First-principles data

Task: estimate the PBE result for a (100)-oriented Ga3NAs2 surface in Imm2 (film thickness 5.7 Å).
Answer: surface energy per unit area 0.6 J m-2

Q: What does LDA give for GeSc2Te4 in I-4m2?
A: The cell volume per atom is 27 Å3/atom.